At the r2SCAN ΔSCF level, $\mathrm{Fe_{i}}$ in sapphire (Al$_2$O$_3$) (charge +2, atom: Al with 6 O at 1.83 to 1.98 Å and 1 Fe at 2.22 Å, 2.2 Å from the defect) (remark: such values missed their lab check, which had only other elements; the ground state's spin is unsure) shows an Al 2p XPS chemical shift relative to the defect-free host of 0.83 eV, an Al 2p initial-state CLS vs. defect-free bulk of 1.01 eV and a core-hole screening component of the aluminum 2p XPS chemical shift vs. the defect-free crystal of -0.18 eV.